DFT results

Compound  Symmetry  Case  Functional  Remark  Result
Th3In5  Cmcm  (111) surface, ending in Th over Th and 3 In  r2SCAN  -  surface energy 1.09 J/m²
Ca3SnS4(001)  #123  terminated by a half layer of SnS over CaS, from the bulk band edges  HSE06  -  ionization energy 4.31 eV
ZnTe  -  antisite Te on the Zn sublattice  r2SCAN+rVV10 with HSE06 band edges  -  zero phonon line (hole capture at charge -1) 1.22 eV; relaxation energy (hole capture at charge -1) 0.52 eV; mean phonon energy (hole capture at charge -1) 9 meV; lower bound on the Huang Rhys factor (hole capture at charge -1) 58.4; classical barrier to nonradiative capture (hole capture at charge -1) 0.24 eV; emission peak if radiative (hole capture at charge -1) 0.70 eV
Mg2GeO4  #62  O monovacancy, Wyckoff 8d, x = 0.16, y = 0.52, z = 0.27  DD-RSH-CAM  further charges may be stable  transition level above valence band (+2/0) 4.16 eV; transition level below conduction band (+2/0) 3.46 eV
LuAgSn(0001)  #189  terminated by Lu3Sn over Ag3Sn2  r2SCAN  -  work function 3.92 eV
AgHg2InTe4  I-42m  (001) surface, ending in half a plane of Hg over 2 Te  r2SCAN+rVV10  -  outer atoms move out from slab middle (Hg) -1.46 Å
PrCuCd(10-10)  #189  terminated by Cd over Cu and, on the other side, terminated by PrCuCd over Cd  r2SCAN  -  mean surface energy 1.10 J/m²; mean tensile surface stress averaged over directions 0.6 N/m
SrCu2GeS4(10-10)  #154  terminated by S over S and Sr, from the bulk band edges  HSE06  -  electron affinity 3.16 eV
AgZnPO4  #4  O self-interstitial, equilibrated with the crystal's decomposition phases  r2SCAN with HSE06 band edges  further charges may be stable  formation energy with Fermi level at valence band top (charge -1) 4.43 eV; formation energy with Fermi level at valence band top (charge -2) 7.44 eV
RuAsSe  P21  Se vacancy, site 2a at 0.35 0.88 0.88  r2SCAN with HSE06 band edges  further charges may be stable  unpaired electrons (charge 0) 0.00; unpaired electrons (charge -1) 1; unpaired electrons (charge -2) 2
CaFe3Ti4O12(211)  #204  terminated by O over O and Fe2Ti2O2, from the bulk band edges  r2SCAN+U  -  ionization energy 4.89 eV
BaLa2Te4(001)  #63  terminated by a half layer of BaTe over Te  r2SCAN+rVV10  -  outer atoms move out from slab middle (Te) 0.14 Å; outer atoms move out from slab middle (Ba) -0.62 Å
TaRuSi  #46  neutral Ta monovacancy, Ta-rich growth, Wyckoff site 4b at x = 0.25, y = 0.22, z = 0.36  r2SCAN  -  formation energy 1.25 eV
InTe2Se  #11  -  r2SCAN+rVV10  -  layer spacing in the crystal 12.59 Å; shortest contact between layers 3.76 Å
La4Ga6O15(110)  #46  terminated by a half layer of Ga over O, from the bulk band edges  r2SCAN  -  electron affinity 2.58 eV
Ni2GaSbO6(11-20)  #146  terminated by O over O and O, from the bulk band edges  r2SCAN+U  -  ionization energy 7.88 eV
HgCdO2  #12  O monovacancy  DD-RSH-CAM  further charges may be stable; The perfect crystal gains by a distortion that a defect or a carrier set off in another calculation, so it is probably unstable at 0 K, and these numbers are for the undistorted form  zero phonon line (hole capture at charge 0) 1.60 eV; relaxation energy (hole capture at charge 0) 0.42 eV; mean phonon energy (hole capture at charge 0) 31 meV; lower bound on the Huang Rhys factor (hole capture at charge 0) 13.4; classical barrier to nonradiative capture (hole capture at charge 0) 0.84 eV; emission peak if radiative (hole capture at charge 0) 1.18 eV
Tb3WO6(BO3)  #173  O monovacancy, Wyckoff site 6c, atomic coordinates 0.2, 0.73, 0.67  HSE06  further charges may be stable; 4f levels left out  transition level above valence band (+2/+1) 3.58 eV; transition level below conduction band (+2/+1) 1.28 eV; transition level above valence band (+1/0) 3.76 eV; transition level below conduction band (+1/0) 1.10 eV
LiAsF6  R-3  Si on As's site  DD-RSH-CAM  further charges may be stable  transition level above valence band (0/-1) 5.46 eV; transition level below conduction band (0/-1) 8.09 eV
Y5Nb2O12  #12  -  r2SCAN  -  nearest neighbours (Nb–O) 1.95 Å; nearest neighbours (Y–O) 2.25 Å
Rb3Ti2Cl9(021)  #36  terminated by Cl over Rb, from the bulk band edges  r2SCAN+U+rVV10  -  ionization energy 5.02 eV
SrSc2F8  #12  F monovacancy, Wyckoff position 4i (0.39, 0, 0.22)  r2SCAN with HSE06 band edges  -  emission width at 300 K (hole capture at charge 0) 0.79 eV
4H-SiC  P63mc  interstitial N, in the growth that favours it most  r2SCAN with HSE06 band edges  -  formation energy with Fermi level at valence band top (charge +3) 4.78 eV; formation energy with Fermi level at valence band top (charge +2) 4.33 eV; formation energy with Fermi level at valence band top (charge +1) 4.62 eV; formation energy with Fermi level at valence band top (charge 0) 5.63 eV; formation energy with Fermi level at valence band top (charge -1) 7.88 eV
CuGaTeS  #9  Mg dopant on a Cu site  r2SCAN with HSE06 band edges  further charges may be stable  transition level above valence band (+1/-1) 1.59 eV; transition level below conduction band (+1/-1) 0.03 eV